Calculated properties

Compound, System, Method, Remark, Bond dissociation energy at 0 K [eV]
gas-phase dissociation ZnF(acac) → ZnF + acac, acac: acetylacetonato, B2GP-PLYP-D3(BJ)//ωB97X-D3(BJ), not checked against measurements, 4.19
gas-phase dissociation FeCp2 → FeCp + Cp, -, ωB97M-V//ωB97X-D3(BJ), not checked against measurements; a ground state's spin is unsure, 4.26
dissociation of gaseous MoOCl(NH2) into MoOCl and NH2, -, CCSD(T)//ωB97X-D3(BJ), not checked against measurements; some of this molecule's thresholds have a large triples correction; a ground state's spin is unsure, 3.68
the gas-phase dissociation LaCl → La + Cl, -, CCSD(T)//ωB97X-D3(BJ), "not checked against measurements; includes a large, rough spin-orbit shift; a ground state's spin is unsure; spin-contaminated; an atom's spin-orbit lowering may be too small", 5.00
gas-phase dissociation Rh(EtCp)2 → Rh(EtCp) + EtCp, -, PBE0-D3(BJ)//ωB97X-D3(BJ), not checked against measurements, 3.78
the gas-phase dissociation Mo(CF3)Cl5 → Mo(CF3)Cl4 + Cl, -, PBE0-D3(BJ)//ωB97X-D3(BJ), not checked against measurements, 1.45
the gas-phase dissociation TaCl4(dmp) → TaCl3(dmp) + Cl, dmp: 3-dimethylaminopropyl, ωB97M-V//ωB97X-D3(BJ), not checked against measurements, 3.72
gas-phase dissociation Al(tBu)2 → Al(tBu) + tBu, -, r2SCAN-D4//ωB97X-D3(BJ), not checked against measurements, 1.38
gas-phase dissociation GaMe2(acac) → GaMe(acac) + CH3, acac: acetylacetonato, r2SCAN-D4//ωB97X-D3(BJ), not checked against measurements, 3.10
splitting of a free WH2Cl4 molecule into neutral WH2Cl3 and Cl fragments, -, CCSD(T)//ωB97X-D3(BJ), not checked against measurements; a structure keeps a stray imaginary mode, 2.67
gas-phase dissociation TiCl2(OMe)2 → TiCl2(OMe) + OCH3, -, r2SCAN-D4//ωB97X-D3(BJ), not checked against measurements, 4.11
the gas-phase dissociation MeCN → CH2CN + H, parent molecule: acetonitrile, CCSD(T)//ωB97X-D3(BJ), not checked against measurements, 4.09
the gas-phase dissociation NbCl → Nb + Cl, -, ωB97M-V//ωB97X-D3(BJ), not checked against measurements, 4.53
gas-phase dissociation HfCl2(OEt) → HfCl2 + OEt, -, CCSD(T)//ωB97X-D3(BJ), not checked against measurements; spin-contaminated; a structure keeps a stray imaginary mode, 5.29
gas-phase dissociation EtPO3H2 → CH3CH2PO2OH + H, parent molecule: ethylphosphonic acid, B2GP-PLYP-D3(BJ)//ωB97X-D3(BJ), not checked against measurements, 4.78
gas-phase dissociation BMe2(NMe2) → BMe2 + NMe2, -, B2GP-PLYP-D3(BJ)//ωB97X-D3(BJ), not checked against measurements, 5.23
the gas-phase dissociation (SiCl3)2O → SiCl3OSiCl2 + Cl, parent molecule: hexachlorodisiloxane, r2SCAN-D4//ωB97X-D3(BJ), not checked against measurements, 4.68
gas-phase dissociation nBuSH → nPr + CH2SH, parent molecule: 1-butanethiol, PBE0-D3(BJ)//ωB97X-D3(BJ), not checked against measurements, 3.37
the gas-phase dissociation Ta(NMe2)4 → Ta(NMe2)3 + NMe2, -, B2GP-PLYP-D3(BJ)//ωB97X-D3(BJ), not checked against measurements, 3.62
dissociation of gaseous AlCl(OH)2 into AlCl(OH) and OH, -, r2SCAN-D4//ωB97X-D3(BJ), not checked against measurements, 5.25
splitting of a free C5F12 molecule into neutral CF3CFCF2CF2CF3 and F fragments, parent molecule: perfluoropentane, PBE0-D3(BJ)//ωB97X-D3(BJ), not checked against measurements, 4.70
gas-phase dissociation SnF4(NMe3) → SnF4 + NMe3, -, r2SCAN-D4//ωB97X-D3(BJ), not checked against measurements, 1.51
splitting of a free SiHBr2 molecule into neutral SiBr2 and H fragments, -, CCSD(T)//ωB97X-D3(BJ), not checked against measurements, 2.01
the gas-phase dissociation FeI(CO)3 → FeI(CO)2 + CO, -, r2SCAN-D4//ωB97X-D3(BJ), not checked against measurements; a ground state's spin is unsure, 1.44
splitting of a free MoCl3Br molecule into neutral MoCl2Br and Cl fragments, -, CCSD(T)//ωB97X-D3(BJ), not checked against measurements; some of this molecule's thresholds have a large triples correction, 3.36
the gas-phase dissociation Y(SiH3)Cl2 → YCl2 + SiH3, -, CCSD(T)//ωB97X-D3(BJ), not checked against measurements, 2.47
the gas-phase dissociation WO2(OEt)2 → WO2(OEt) + OEt, -, r2SCAN-D4//ωB97X-D3(BJ), not checked against measurements; a structure keeps a stray imaginary mode, 4.53
splitting of a free GeFBr2 molecule into neutral GeBr2 and F fragments, -, r2SCAN-D4//ωB97X-D3(BJ), not checked against measurements, 3.43
gas-phase dissociation MoO2(NMe2)2 → MoO2(NMe2) + NMe2, -, PBE0-D3(BJ)//ωB97X-D3(BJ), not checked against measurements, 3.29
splitting of a free GaCl2(OCH2CF3) molecule into neutral GaCl(OCH2CF3) and Cl fragments, -, B2GP-PLYP-D3(BJ)//ωB97X-D3(BJ), not checked against measurements, 4.19
gas-phase dissociation W(C2Me2)(CO)4 → W(C2Me2)(CO)3 + CO, C2Me2: 2-butyne, PBE0-D3(BJ)//ωB97X-D3(BJ), not checked against measurements, 2.01
splitting of a free CF3CH2CH3 molecule into neutral CH3CH2CF2 and F fragments, "parent molecule: 1,1,1-trifluoropropane", B2GP-PLYP-D3(BJ)//ωB97X-D3(BJ), not checked against measurements, 5.34